First-principles data

| Formula | System | Method | Remark | Result |
|---|---|---|---|---|
| CoSi2 growth by thermal ALD on silicon-terminated CoSi2(111) from cobalt acetylacetonate, Co(acac)2, then Si2Cl6 and finally H2 | doses: 10 Pa for 2 s then 100 Pa for 10 s then 100 Pa for 10 s, with 5 s purges, acac: acetylacetonate | a mean-field microkinetic model on r2SCAN+rVV10//rev-vdW-DF2 (worse than guessing on published processes) | this model missed its lab check; growth from the precursor alone may be false; the model has no sink for the precursor's carbon, so any that stays limits growth; the precursor may be bound too weakly, as this method favours another spin; saturation is unsure, as dense layers rebuild the surface; no growth of CoSi2, with solid SiO2 favoured; that may be false, as this functional puts deposition too far uphill; not yet steady | net growth per cycle (GPC) of Co at 200 °C 0.012 atoms/nm²; net growth per cycle (GPC) of Si at 200 °C 0.011 atoms/nm² |
| thermal ALD of CoSi on Co/Si-terminated CoSi(100) using Co(CO)3(NO) and then SiH3N(CH3)2 | doses: 10 Pa for 2 s then 100 Pa for 10 s, with 5 s purges | a mean-field microkinetic model on r2SCAN+rVV10//rev-vdW-DF2 (worse than guessing on published processes) | this model missed its lab check; growth from the precursor alone may be false; the model has no sink for the precursor's carbon, so any that stays limits growth; saturation is unsure, as dense layers rebuild the surface; the slab's lower magnetic state isn't used; unlimited, CVD-like growth from an endless supply of gas, off the film's composition, with solid SiO2 favoured; the precursor alone deposits more if its residues can form a compound | net growth per cycle (GPC) of Co at 400 °C 2.0 atoms/nm²; net growth per cycle (GPC) of Si at 400 °C 4.0 atoms/nm² |